Within rev-vdW-DF2, Cl on N's site beside a vacancy of N in free-standing monolayer h-BN is found to have a most stable charge with Fermi level in mid gap of 0.00 e.